First-principles data

HSE12s predicts that Pd3Nb2O8 [P-1] has a me* of 1.90 mₑ.